SrF2(111), ligand transfer F* + AlCl(CH3)2 → CH3* + AlFCl(CH3), which hands CH3 to a top Sr atom (originally bonded to 7 F), 1.29 nm² slab cell | rev-vdW-DF2//r2SCAN+rVV10 (remark: r2SCAN+rVV10 missed its lab check on barriers; a higher saddle may lie on the way) | E(TS) − E(adsorbed state): 2.42 eV | transition-state energy relative to the separated reactants: 0.73 eV | activation energy of the reverse reaction, measured from the adsorbed products: 1.37 eV | highest overall barrier between any state and a later state, with the desorption step counted: 2.90 eV
α-cristobalite SiO2(101) with 4.9 single silanols per nm², reaction O-SbCl2* + Se(SiMe3)2 → O-SbCl(Se(SiMe3))* + SiMe3Cl (ligand swap with a co-reactant; following O-H* + SbCl3 → O-SbCl2* + HCl; the grafted Sb is bonded to one O of the surface), 1.63 nm² cell | HSE06-D3(BJ)//r2SCAN+rVV10 (remark: not checked against measurements; a higher saddle may lie on the way) | barrier height referenced to the adsorbed state: 1.21 eV | transition-state energy relative to the separated reactants: 0.00 eV | reverse reaction barrier relative to the adsorbed product state: 1.02 eV | energetic span δE, max(E_j − E_i) with state j after state i, desorption included: 1.21 eV
bare Cu(111), reaction Ni(CO)4 → Ni(CO)3* + CO* (dissociative adsorption), 0.88 nm² cell | rev-vdW-DF2//r2SCAN+rVV10 (remark: r2SCAN+rVV10 missed its lab check on barriers) | barrier height referenced to the adsorbed state: 0.09 eV | transition-state energy relative to the separated reactants: -0.55 eV | activation energy for the back reaction: 0.26 eV | ΔE‡_overall, largest rise from any state to a subsequent one: 0.09 eV
otherwise clean GaAs(001)-β2(2×4) surface, reaction PH2* + H* → PH* + H2(g) (elimination from an adsorbed fragment; the group's H leaves with the other site's H) at a threefold atom at the trench's edge and the dimer atom that it bears (Ga-PH2 and As-H), in-plane supercell area 2.55 nm² | rev-vdW-DF2//r2SCAN+rVV10 (remark: not checked against measurements) | forward activation energy: 1.86 eV